{"compound": "ReTe₃", "space_group": "I4mm", "method": "r2SCAN+rVV10", "D_calc [g/cm³]": 7.38, "energy above the convex hull of competing phases [meV atom⁻¹]": 144, "E_coh per atom [eV atom⁻¹]": 3.89, "N(EF) [per eV per atom]": 0.22}
{"compound": "Li₂AgSb", "space_group": "F-43m", "method": "r2SCAN+rVV10", "D_calc [g/cm³]": 5.67, "energy above the convex hull of competing phases [meV atom⁻¹]": 2, "E_coh per atom [eV atom⁻¹]": 2.79}
{"compound": "CaZnO2", "space_group": "Pnma", "method": "DFT-r2SCAN", "D_calc [g/cm³]": 4.80, "energy above the convex hull of competing phases [meV atom⁻¹]": 34, "E_coh per atom [eV atom⁻¹]": 4.69}
{"compound": "WTeS", "space_group": "Cm", "method": "r2SCAN+rVV10", "D_calc [g/cm³]": 8.53, "energy above the convex hull of competing phases [meV atom⁻¹]": 45, "E_coh per atom [eV atom⁻¹]": 5.13}
{"compound": "Nd₇CO₁₀", "space_group": "P-1", "method": "DFT-r2SCAN", "D_calc [g/cm³]": 6.98, "energy above the convex hull of competing phases [meV atom⁻¹]": 42}
{"compound": "ZnGaPS", "space_group": "Pmn21", "method": "DFT-r2SCAN", "D_calc [g/cm³]": 4.12, "E_coh per atom [eV atom⁻¹]": 3.38}
{"compound": "Ca₂CdO₃", "space_group": "Fddd", "method": "r2SCAN+rVV10", "D_calc [g/cm³]": 4.99, "energy above the convex hull of competing phases [meV atom⁻¹]": 0, "E_coh per atom [eV atom⁻¹]": 5.02}
{"compound": "AgInSi₂O₆", "space_group": "C2/c", "method": "DFT-r2SCAN", "D_calc [g/cm³]": 5.21, "energy above the convex hull of competing phases [meV atom⁻¹]": 17, "E_coh per atom [eV atom⁻¹]": 5.46}
{"compound": "CaPd₄Al", "space_group": "P4/mmm", "method": "DFT-r2SCAN", "D_calc [g/cm³]": 8.45, "energy above the convex hull of competing phases [meV atom⁻¹]": 34, "E_coh per atom [eV atom⁻¹]": 4.42, "N(EF) [per eV per atom]": 0.40}
{"compound": "In2GeS2", "space_group": "P-3m1", "method": "optB86b-vdW", "D_calc [g/cm³]": 4.66, "energy above the convex hull of competing phases [meV atom⁻¹]": 24}
{"compound": "Ca₂LuTaO₆", "space_group": "Pc", "method": "DFT-r2SCAN", "D_calc [g/cm³]": 6.83, "energy above the convex hull of competing phases [meV atom⁻¹]": 37, "E_coh per atom [eV atom⁻¹]": 6.77}
{"compound": "Hf5Ni21Pt5Te10", "space_group": "I4", "method": "DFT-r2SCAN", "D_calc [g/cm³]": 10.28, "E_coh per atom [eV atom⁻¹]": 4.76, "N(EF) [per eV per atom]": 0.819}